Calculated properties

Formula & System & Theory & Remark & Result \\
\hline
nitrogen substituting for oxygen in amorphous gallium zinc oxide with Ga:Zn = 1:1 & at an O site originally bonded to Ga at 1.80 Å, Ga at 1.83 Å, Zn at 1.95 Å, Fermi level at the conduction band minimum, against ½N2 and ½O2 & r²SCAN & a learned potential made the glass; not checked against measurements, and a related check on crystals missed; a single hole may be bound too weakly; one site in one model & charged-state formation energy (q = 0) 4.48 eV \\
Si(CH3)2(OC(CF3)(CHC(CF3)(O))) adsorbed on Ru(0001) & - & r2SCAN+rVV10//rev-vdW-DF2 & the same calculation in rev-vdW-DF2 missed its lab check & E$_{f}$ vs. CH$_{4}$(g), SiH$_{4}$(g), H$_{2}$O(g), HF(g) and H$_{2}$(g) 6.65 eV \\
IrH(PF3)3 adsorbed on Ir(111) & - & rev-vdW-DF2 & this method missed its lab check & ΔE$_{form}$ (ref. Ir(s), HF(g), PH$_{3}$(g), H$_{2}$(g)) -8.22 eV \\
N on O's site in amorphous In-Ga oxide (In:Ga = 2:1) & at an O site originally bonded to Ga at 1.83 Å, In at 2.11 Å, In at 2.19 Å, Fermi level at the conduction band minimum, against ½N2 and ½O2 & HISS & a learned potential made the glass; not checked against measurements, and a related check on crystals missed; one site in one model & charged-state formation energy (q = +1) 6.19 eV; charged-state formation energy (q = -1) 4.08 eV \\
O-vacancy defect in low-density a-InGaZnO$_{4}$ (5.53 g cm⁻³) & mean over sites, Fermi level at the conduction band minimum, against ½O2 & HSE06 & a learned potential made the glass; not checked against measurements & charged-state formation energy (q = +2) 3.55 eV \\
CHNC/Co(0001) adsorption system & - & r2SCAN+rVV10//rev-vdW-DF2 & the same calculation in rev-vdW-DF2 missed its lab check & E$_{form}$ (ref. CH$_{4}$(g), NH$_{3}$(g), H$_{2}$(g)) 4.53 eV \\
AlClF on the mixed aluminum/rhodium-terminated RhAl (110) surface & - & r2SCAN+rVV10//rev-vdW-DF2 & the same calculation in rev-vdW-DF2 missed its lab check & ΔE$_{form}$ (ref. Al(s), HCl(g), HF(g), H$_{2}$(g)) -4.36 eV \\
F on O's site in amorphous In-Ga-Zn oxide (In:Ga:Zn = 2:1:1) & at an O site originally bonded to Ga at 1.87 Å, In at 2.10 Å, In at 2.25 Å, Fermi level at the conduction band minimum, against ½F2 and ½O2 & HSE06 & a learned potential made the glass; not checked against measurements; one site in one model & charged-state formation energy (q = +1) -1.17 eV; charged-state formation energy (q = -1) 0.77 eV \\
CH3N adsorbed on Si-terminated IrSi(011) (axes b < a < c) & - & rev-vdW-DF2 & this method missed its lab check & E$_{form}$ (ref. CH$_{4}$(g), NH$_{3}$(g), H$_{2}$(g)) 1.19 eV \\
cyclo[C(CC)CCHCHCH] adsorbed on Al/Ni-terminated NiAl(110) & - & RPBE//rev-vdW-DF2 & the same calculation in rev-vdW-DF2 missed its lab check & reaction energy of formation from gaseous CH$_{4}$ and gaseous H$_{2}$ 11.63 eV \\
CHCC adsorbed on Mo/Si-terminated tetragonal MoSi2(110) & - & rev-vdW-DF2 & this method missed its lab check & reaction energy of formation from gaseous CH$_{4}$ and gaseous H$_{2}$ 4.33 eV \\
MoH2Cp adsorbed on Mo(321) & - & r2SCAN+rVV10//rev-vdW-DF2 & the same calculation in rev-vdW-DF2 missed its lab check & formation energy relative to Mo(s), CH$_{4}$(g) and H$_{2}$(g) 2.72 eV \\
one N atom replacing one O atom in amorphous In-Ga-Zn oxide (In:Ga:Zn atomic ratio 2:1:3) & at an O site originally bonded to Zn at 1.85 Å, Zn at 2.10 Å, In at 2.15 Å, Fermi level at the conduction band minimum, against ½N2 and ½O2 & DD-PBE0 & a learned potential made the glass; not checked against measurements, and a related check on crystals missed; a single hole may be bound too weakly; one site in one model & charged-state formation energy (q = 0) 4.60 eV \\
SiCl$_{2}$F on the mixed nickel/silicon-terminated NiSi (111) surface & - & RPBE//rev-vdW-DF2 & the same calculation in rev-vdW-DF2 missed its lab check & formation energy ΔE$_{f}$ with respect to gaseous HF, SiH$_{4}$, HCl and H$_{2}$ -3.00 eV \\
near-interface oxygen vacancy in a-Al$_{2}$O$_{3}$/a-In$_{3}$GaZn$_{2}$O$_{8}$ & 1.4 Å into the amorphous Al2O3 from interface 2, at a site bonded to 3 Al, Fermi level at the VBM of amorphous In3GaZn2O8, against O2 molecules & r²SCAN & one site in one model; includes a wider rearrangement of the stack; not converged with the cell's size; not checked against measurements & ΔH$_{f}$ (q = +1) 4.80 eV \\
oxygen vacancy in amorphous indium–gallium–zinc oxide (In:Ga:Zn atomic ratio 1:3:6) & mean over 3 sites with 1 Ga + 2 Zn around the O site, Fermi level at the conduction band minimum, against ½O2 & HSE06 & a learned potential made the glass; not checked against measurements; some of its traps are shallow in r2SCAN, and may ionise in a larger cell & charged-state formation energy (q = 0) 3.32 eV \\
BHN(CH$_{3}$)$_{2}$/W(110) adsorption system & - & rev-vdW-DF2 & this method missed its lab check & formation energy ΔE$_{f}$ with respect to gaseous BH$_{3}$, NH$_{3}$, CH$_{4}$ and H$_{2}$ -1.80 eV \\
CF$_{3}$ on the (111) surface of rhodium precovered with 4.0 CO species per nm² & 1.01 nm² cell & rev-vdW-DF2 & this method missed its lab check on clean surfaces & E$_{form}$ (ref. HF(g), CH$_{4}$(g), H$_{2}$(g)) 2.20 eV; shift in adsorption energy vs. the clean surface (positive if weaker) 0.10 eV \\
CH$_{3}$N(C)CH$_{2}$CH$_{2}$N(C)CH$_{3}$ on the mixed aluminum/cobalt-terminated CoAl (110) surface & - & optB88-vdW//rev-vdW-DF2 & the same calculation in rev-vdW-DF2 missed its lab check & E$_{form}$ (ref. CH$_{4}$(g), NH$_{3}$(g), H$_{2}$(g)) 5.08 eV \\
interstitial Cl in amorphous In-Ga-Zn-O with an In:Ga:Zn atomic ratio of 1:3:2 & at a site where it rests at charge -1 as a chloride ion, with Cl bonded to Zn at 2.37 Å, Ga at 2.60 Å, In at 2.89 Å, Fermi level at the conduction band minimum, against ½Cl2 & HISS & a learned potential made the glass; not checked against measurements; one site in one model & charged-state formation energy (q = -1) -1.78 eV \\
F_i in a-In-Zn-O (In:Zn = 2:1) & mean over sites, Fermi level at the conduction band minimum, against ½F2 & HSE06 (relaxed in HSE06) & a learned potential made the glass; not checked against measurements & charged-state formation energy (q = -1) -2.82 eV \\
CH2C(O)CHCCH adsorbed on Al/Ir-terminated IrAl(110) & - & optB88-vdW//rev-vdW-DF2 & the same calculation in rev-vdW-DF2 missed its lab check & E$_{form}$ (ref. CH$_{4}$(g), H$_{2}$O(g), H$_{2}$(g)) 5.11 eV \\
oxygen vacancy near the Si$_{4}$O$_{5}$N$_{2}$/Si(001) interface & 1.5 Å into the amorphous Si4O5N2 from interface 1, at a site bonded to 2 Si, Fermi level at the VBM of Si, against O2 molecules & HISS & one site in one model; not checked against measurements & ΔH$_{f}$ (q = 0) 5.60 eV \\
an interstitial O2 molecule in amorphous In-Ga-Zn oxide (In:Ga:Zn = 3:1:1) & at a site beside a void where it rests at charge 0 as a triplet O2 molecule, with O bonded to no metal, and O bonded to no metal, Fermi level at the conduction band minimum, against O2 gas & HISS & a learned potential made the glass; not checked against measurements, and a related check on crystals missed; without dispersion; one site in one model & charged-state formation energy (q = 0) 0.79 eV; charged-state formation energy (q = -1) 0.59 eV; charged-state formation energy (q = -2) -0.01 eV \\